Calculated properties

the reaction BH3* → BH2* + H* on Ru(10-15) precovered with 2.4 Me-amd per nm², 1.69 nm² cell, Me-amd: N,N'-dimethylacetamidinate / optB88-vdW//rev-vdW-DF2 (remark: the same calculation in rev-vdW-DF2 missed its lab check on clean surfaces' barriers) / activation barrier from the adsorbed reactant: 0.10 eV / reverse activation barrier from the separately adsorbed products: 0.31 eV